Calculated properties

With PBEsol ΔSCF on HSE06 geometries, we obtain for the mean line of the regular Si atoms inside the amorphous SiO2 in a stack of SiO2/4H-SiC stack with (0001) and (000-1) interfaces (model 3) (remark: one small model of the interface; the frozen core made Si's shifts 12% too large in test molecules; includes this model's interface dipole) a silicon 2p binding energy minus its average over the interior of the 4H-SiC of 2.74 eV.